Simulation summary

formula  space group  system  functional  shortest Cd-Se distance (among the unstrained crystal's neighbours, at the highest stress) [Å]  longest Cd-Se distance (among the unstrained crystal's neighbours, at the highest stress) [Å]
CdSe  F-43m  in shear on (111) along [1-10], other stresses relaxed  r2SCAN meta-GGA  2.65  2.71